At the WC level, Hg4Mg2SeTe5 (Cm) (remark: doubtful: it includes the strain energy of another functional's geometry) shows an enthalpy of formation of -0.41 eV per atom.
According to RPA@r2SCAN, MgAl2HfO6 (magnesium aluminum hafnium oxide) (P-3m1) has an enthalpy of formation of -3.23 eV per atom.
According to r2SCAN-L, Fe2AlSi (iron aluminum silicide) (P4/mmm) has an enthalpy of formation of -0.36 eV per atom.
According to SCAN+rVV10, ordered Mg0.5Zn0.5LaIn (Cmme) (remark: doubtful: it includes the strain energy of another functional's geometry) has an enthalpy of formation of -0.47 eV per atom.
At the PBEsol level, the U-Ru-Sn compound URuSn5 (P4/mmm) shows an enthalpy of formation of -0.13 eV per atom.
According to r2SCAN+D3(BJ), the La-Zn-Ga compound LaZnGa (P6_3/mmc) has an enthalpy of formation of -0.60 eV per atom.
At the rMS-RPBEl level, the Pt-Ti compound PtTi7 (Fm-3m) shows an enthalpy of formation of -0.18 eV per atom.
According to PBEsol, MgTi3Fe8 (R3m) (remark: doubtful) has an enthalpy of formation of -0.24 eV per atom.